Simulation summary

At the PBEsol level, the band of the bend of OH bonded to Si (mixed with the Si-O stretch of OH bonded to Si; the lower in wavenumber of 2 such; one mode per cell) at the reacting site before the step Hf-O-H* + AlMe3 → Hf-O-AlMe2* + CH4 (earlier: HfCl4 binds at O-H and loses Cl as HCl, then H2O replaces the grafted group's Cl with OH, releasing HCl (three times)) on α-cristobalite SiO2(101) with 4.9 single silanols per nm² (1.6 nm² cell) (remark: such values missed their lab check in r2SCAN+rVV10) shows a harmonic frequency of 991 cm^-1.